Within r2SCAN on HSE06 geometries, a magnesium monovacancy next to a titanium-on-magnesium substitution in magnesium monoxide (MgO) in Fm-3m (charge -2, spin 1, about C2v symmetry, nucleus: O with 5 Mg at 2.07 to 2.13 Å and 1 Ti at 2.21 Å, 2.21 Å from the atom with the most spin, mean of 2 alike) is found to have a ¹⁷O C_Q of -0.34 MHz and a net spin within the atom's Voronoi cell of 0.029 electrons.

Within LDA, zinc blende BeO doped with 33.3% Mg on the cation sites (zero pressure, one Be32Mg16O48 SQS) (remark: not checked against measurements) is found to have an a lattice parameter of 4.013 Å.

The reaction Sr-O + NH3 → Sr-NH2 + H-O of one molecule with one Sr-O bond in SrTiO3 with an amorphous structure (at one 2.54 Å bond chosen for a low-lying TS, where the attacked Sr has 6 O neighbors and the leaving O has 1 Ti and 3 Sr, at 98°, 109° and 133° to the bond) was studied in rev-vdW-DF2 on r2SCAN+rVV10 geometries (remark: the same calculation in r2SCAN+rVV10 missed its lab check on reaction energies; a learned potential made the glass; other bonds change too; the search is unsure in glasses with a metal; the attacked bond doesn't fully break), where its net reaction energy E_rxn (reference: molecule in vacuum and empty glass matrix, negative values favorable) equals 0.29 eV.

Si on Ge's site next to interstitial Li in diamond-cubic Ge in Fd-3m (at the measured lattice, charge +1, C2v symmetry, local vibrational mode: the highest of 6, shared by the defect's Si and Li) was studied in PBEsol, where its harmonic frequency calculated in the 64-atom host supercell with one k-point equals 383 cm^-1.

A surface N atom (bonded to 5 Ti, and to C of the adsorbate; 0.3 Å below the adsorbate-free surface's top heavy atom) beside reacted CF (split into C (on N and Ti) and F (on Ti)) on pristine TiN (100) facet (adsorbed at a surface density of 0.86 × 10¹⁴ per cm²) was studied in RPBE ΔSCF on r2SCAN+rVV10 geometries (remark: its lab check passed, but had no case like this; other products may be lower), where its BE(N 1s) relative to the Fermi edge with single-line experimental calibration equals 398.50 eV and its E_B(N 1s) − E_B(substrate N 1s) equals 1.28 eV.

rutile TiO2 with 2 Al for Ti and 1 O vacancy in 8 formula units (lowest arrangement found, (101) film clamped to the lattice of MoO2, space group P1) was studied in LDA (remark: not checked against measurements; the film keeps a shear from its dopants' order), where its ε_in-plane imposed through the basal lattice constant (tensile strain positive) equals 6.89 % and its in-plane epitaxial strain applied through c (positive for tension) equals -5.78 %.

Within r2SCAN+rVV10, a shorted capacitor of wurtzite AlN (0001) between Ti-ended TiN(111) electrodes (8 cation planes thick, rock-salt TiN strained to fit the film, abrupt single-domain model, with 1/3 N added for each outermost cation at its top interface, polarized away from the top interface, planes counted from the interface that the polarization points away from) (remark: not checked against measurements) is found to have a plane-resolved DOS at E = E_F in cation plane no. 7 of 0.0037 per eV per cation and a plane-resolved DOS at E = E_F in cation plane no. 8 of 0.012 per eV per cation.

Within rev-vdW-DF2, the reaction Al(acac)(CH3)* → Al(acac)* + CH3* on Al-terminated NiAl(100) (acac: acetylacetonate) (remark: this method missed its lab check) is found to have an activation barrier relative to the adsorbed reactant of 1.27 eV.